DFT results

a-In-Ga-O (cation ratio In:Ga = 1:5), Ga atom (neighbours O at 1.86, 1.88, 1.94, 1.97 and 2.25 Å; nearest metal Ga at 3.02 Å; 4.72 Å from the defect) at an O vacancy (charge +1; the missing O was bonded to 1 In and 2 Ga; nearest metals Ga at 1.7 Å, In at 1.9 Å, Ga at 2.3 Å, Ga at 3.2 Å and Ga at 3.4 Å) / LAK on r²SCAN geometries (remark: not checked against measurements; a learned potential made the glass; the isotropic part lacks core polarization; this form is never the stable one in HSE06) / isotropic ⁶⁹Ga hyperfine interaction A_iso: 61.9 MHz / smallest-magnitude ⁶⁹Ga A-tensor principal value: 59.4 MHz / ⁶⁹Ga hyperfine coupling Ayy (intermediate-magnitude principal value): 59.7 MHz / ⁶⁹Ga hyperfine coupling Azz (largest-magnitude principal value): 66.7 MHz
reaction SiOCH(CH3)2* → CH3CH(CH3)O* + Si* on Si-terminated C54-TiSi2(111) / optB88-vdW//rev-vdW-DF2 (remark: the same calculation in rev-vdW-DF2 missed its lab check) / ETS − EIS, with the adsorbed reactant as initial state: 0.85 eV
SiI2 adsorbed on the Si-terminated TiSi(210) surface (b < c < a) / optB88-vdW//rev-vdW-DF2 (remark: the same calculation in rev-vdW-DF2 missed its lab check; a bond is so stretched that an adsorbate may be little more than its pieces) / adsorption energy E_ads (negative = bound): -2.91 eV / formation energy referenced to gas-phase HI, SiH4 and H2: -3.03 eV
gas-phase reaction Y(vinyl)Cl2 → YCl2 + vinyl / PBE0-D3(BJ) (remark: not checked against measurements) / bond strength as the dissociation enthalpy at T = 298 K: 330.4 kJ/mol / ΔS of reaction at T = 298 K and p = 1 bar: 160 J/(mol K)